First-principles data

We ran ωB97M-V/SMD//B3LYP-D4 with no outer waters on aqueous [Sr(C4H4O6)(H2O)7] (capped square antiprismatic, singlet, ligand bound by 2 carboxyl O, protonated at alcohol O ×2; ligand, in any protonation state: L-tartrate) and found that its lowest Wiberg bond order from Sr to the ligand's carboxyl O is 0.05, its highest Wiberg bond order from Sr to the ligand's carboxyl O is 0.06, its lowest Wiberg bond order from Sr to water is 0.04 and its highest Wiberg bond order from Sr to water is 0.05.